Calculated properties

rhombohedral WTeO6 (R-3, No. 148) by HSE (remark: doubtful: it includes the strain energy of another functional's geometry) => energy of mixing ΔE_mix (reference states: TeO3 and WO3, both in space group R-3c) 1.128 meV per atom